Computed values

crystal & case & theory & remark & shortest bond from adsorbate C to surface Ta [Å] \\
\hline
C2H4 adsorbed on bare θ-TaN(0001), ending in Ta & coverage 1.12 per nm², intact & RPBE & the surface is metastable, as it has a lower form & 2.30 \\